Simulation summary

Calculations on Al2As5B3 in #8 with PBEsol (remark: doubtful) yield a mean electron mass of 0.33 electron masses.

Calculations on the (11-20) surface of TiAlN2 in P3m1 (4.7 Å film) with LDA (remark: doubtful: it includes the strain energy of another functional's geometry) yield a surface energy of 2.0 J/m².

Calculations on a (11-20) film of Ti (about 7 Å thick, with Ta for the outermost Ti) with PBEsol yield a calculated band gap of 0.0 eV.

Calculations on neutral antisite Sb on the Ge sublattice (site 2 of 2) in Ge2SbScTe5 in #156 (36-atom cell, from the pure elements) with rVV10 yield a defect formation energy of 0.8 eV.